Ca2LaTaO6 (space group C2/m); SevenNet-0 (machine-learned potential); bulk modulus K 124 GPa
Ag$_{3}$NaSe$_{4}$Zr (space group P$\bar{4}$3m, #215); PBEsol; bulk modulus K 36 GPa